Simulation summary

Calculations on a Ga atom (bonded to 4 O at 1.81 to 1.88 Å) in amorphous phase of In-Ga-Zn-O with 2:2:1 cation stoichiometry (defect-free, quenched sample 2) with r²SCAN (remark: such values missed their lab check; a learned potential made the glass) yield a quadrupole coupling C_Q of ⁷¹Ga of 11.0 MHz and a field-gradient asymmetry η of 0.63. Calculations on a Ga atom (bonded to 4 O at 1.79 to 1.86 Å) in a-InGaZnO4 at a low density of 4.75 g/cm³ (defect-free, quenched sample 7) with HSE06 on r²SCAN geometries (remark: such values missed their lab check; a learned potential made the glass) yield a quadrupole coupling C_Q of ⁷¹Ga of -9.4 MHz. Calculations on a Ga atom (bonded to 4 O; 3.22 Å from the defect) at interstitial H (charge -1; as H on metal; nearest metals Zn at 1.7 Å, In at 1.8 Å, Zn at 2.6 Å, Zn at 3.1 Å and Ga at 3.2 Å) in amorphous In-Ga-Zn oxide (In:Ga:Zn = 5:1:3) with r²SCAN (remark: such values missed their lab check; a learned potential made the glass; usually not the lowest form at this charge) yield a quadrupole coupling C_Q of ⁷¹Ga of 6.5 MHz and a field-gradient asymmetry η of 0.67. Calculations on a Ga atom (bonded to 4 O at 1.86 to 1.91 Å) in amorphous Ga2O3 (defect-free, quenched sample 2) with r²SCAN (remark: such values missed their lab check; a learned potential made the glass) yield a quadrupole coupling C_Q of ⁷¹Ga of 8.1 MHz and a field-gradient asymmetry η of 0.41. Calculations on a Ga atom (bonded to 5 O; 3.81 Å from the defect) at interstitial H (charge -1; as a hydroxyl; nearest metals Ga at 2.4 Å, Ga at 2.4 Å, Zn at 2.9 Å, Ga at 2.9 Å and Ga at 3.3 Å) in a-GaZnO (Ga:Zn = 5:1) with LAK on r²SCAN geometries (remark: such values missed their lab check; a learned potential made the glass; metals trap two of the electrons, and in HSE06 such forms are almost never as stable as charge +1) yield a quadrupole coupling C_Q of ⁷¹Ga of 17.6 MHz. Calculations on a Ga atom (bonded to 5 O at 1.89 to 2.09 Å) in a-InGaO (In:Ga = 1:1) (defect-free, quenched sample 3) with r²SCAN (remark: such values missed their lab check; a learned potential made the glass) yield a quadrupole coupling C_Q of ⁷¹Ga of -13.1 MHz and a field-gradient asymmetry η of 0.87. Calculations on a Ga atom (bonded to 4 O; 3.36 Å from the defect) at an O vacancy holding two H (charge 0; as two H on metals; the missing O was bonded to 2 In, 1 Ga and 1 Zn; nearest metals In at 1.6 Å, Ga at 1.8 Å, Zn at 2.7 Å, In at 3.3 Å and Ga at 3.8 Å) in amorphous In-Ga-Zn oxide (In:Ga:Zn = 1:3:2) with HSE06 on r²SCAN geometries (remark: such values missed their lab check; a learned potential made the glass; the structure isn't a minimum in HSE06; includes a lasting rearrangement of the glass) yield a quadrupole coupling C_Q of ⁷¹Ga of -20.2 MHz. With r²SCAN, we obtain for a Ga atom (bonded to 4 O; 3.15 Å from the defect) at an O vacancy holding one H (charge +1; as H on metal; the missing O was bonded to 1 In and 2 Zn; nearest metals Zn at 1.9 Å, In at 2.1 Å, Zn at 2.4 Å, Zn at 3.0 Å and Zn at 3.0 Å) in amorphous phase of In-Ga-Zn-O with 1:3:6 cation stoichiometry (remark: such values missed their lab check; a learned potential made the glass) a quadrupole coupling C_Q of ⁷¹Ga of 10.7 MHz and a field-gradient asymmetry η of 0.38. Calculations on a Ga atom (bonded to 4 O at 1.82 to 1.88 Å) (the lower in coupling of 2 such) in amorphous In-Ga-Zn oxide (In:Ga:Zn = 2:3:1) (defect-free, quenched sample 1) with r²SCAN (remark: such values missed their lab check; a learned potential made the glass) yield a quadrupole coupling C_Q of ⁷¹Ga of -10.9 MHz and a field-gradient asymmetry η of 0.34. Calculations on a Ga atom (neighbours O at 1.82, 1.87 and 1.88 Å; H at 1.56 Å; nearest metal Zn at 2.91 Å; 1.56 Å from the defect) at interstitial H (charge -1; as H on metal; nearest metals Ga at 1.6 Å, Zn at 2.1 Å, In at 3.1 Å, Zn at 3.2 Å and In at 3.3 Å) in amorphous phase of In-Ga-Zn-O with 3:1:2 cation stoichiometry with LAK on r²SCAN geometries (remark: such values missed their lab check; a learned potential made the glass; usually not the lowest form at this charge; includes a lasting rearrangement of the glass) yield a quadrupole coupling C_Q of ⁷¹Ga of -27.8 MHz and a field-gradient asymmetry η of 0.06. With HSE06 on r²SCAN geometries, we obtain for a Ga atom (bonded to 6 O at 1.90 to 2.33 Å) in amorphous In-Ga oxide (In:Ga = 1:2) (defect-free, quenched sample 2) (remark: such values missed their lab check; a learned potential made the glass) a quadrupole coupling C_Q of ⁷¹Ga of 31.5 MHz. Calculations on a Ga atom (bonded to 4 O; 3.01 Å from the defect) at interstitial H (charge +1; as a hydroxyl; nearest metals Zn at 2.3 Å, Zn at 2.4 Å, Zn at 2.4 Å, In at 2.5 Å and Ga at 3.0 Å) in amorphous phase of In-Ga-Zn-O with 4:2:3 cation stoichiometry with HSE06 on r²SCAN geometries (remark: such values missed their lab check; a learned potential made the glass) yield a quadrupole coupling C_Q of ⁷¹Ga of 18.8 MHz. With r²SCAN, we obtain for a Ga atom (bonded to 4 O at 1.79 to 1.90 Å) in amorphous phase of In-Ga-Zn-O with 5:1:6 cation stoichiometry (defect-free, quenched sample 2) (remark: such values missed their lab check; a learned potential made the glass) a quadrupole coupling C_Q of ⁷¹Ga of 19.1 MHz and a field-gradient asymmetry η of 0.76. With HSE06 on r²SCAN geometries, we obtain for a Ga atom (bonded to 5 O; 3.39 Å from the defect) at interstitial H (charge -1; as H on metal; nearest metals Ga at 1.6 Å, Ga at 2.5 Å, In at 2.7 Å, Ga at 2.9 Å and Ga at 3.4 Å) in amorphous phase of In-Ga-Zn-O with 1:4:1 cation stoichiometry (remark: such values missed their lab check; a learned potential made the glass; usually not the lowest form at this charge) a quadrupole coupling C_Q of ⁷¹Ga of -8.3 MHz. With LAK on r²SCAN geometries, we obtain for a Ga atom (bonded to 4 O and 1 H; to 5 O without the defect; 2.09 Å from the defect) at an O vacancy holding one H (charge +1; as H on metal; the missing O was bonded to 3 Ga; nearest metals Ga at 1.8 Å, Ga at 2.2 Å, Ga at 2.3 Å, Ga at 2.8 Å and Ga at 3.4 Å) in amorphous In-Ga oxide (In:Ga = 1:5) (remark: such values missed their lab check; a learned potential made the glass) a quadrupole coupling C_Q of ⁷¹Ga of -22.6 MHz. With HSE06 on r²SCAN geometries, we obtain for a Ga atom (bonded to 5 O at 1.87 to 2.25 Å) in amorphous Ga-Zn oxide (Ga:Zn = 2:1) (defect-free, quenched sample 2) (remark: such values missed their lab check; a learned potential made the glass) a quadrupole coupling C_Q of ⁷¹Ga of 11.5 MHz. Calculations on a Ga atom (bonded to 4 O at 1.78 to 1.88 Å) in a-GaZnO (Ga:Zn = 1:2) (defect-free, quenched sample 2) with LAK on r²SCAN geometries (remark: such values missed their lab check; a learned potential made the glass) yield a quadrupole coupling C_Q of ⁷¹Ga of 26.5 MHz. With LAK on r²SCAN geometries, we obtain for a Ga atom (bonded to 4 O at 1.83 to 1.89 Å) in amorphous phase of In-Ga-Zn-O with 1:2:1 cation stoichiometry (defect-free, quenched sample 3) (remark: such values missed their lab check; a learned potential made the glass) a quadrupole coupling C_Q of ⁷¹Ga of 18.8 MHz.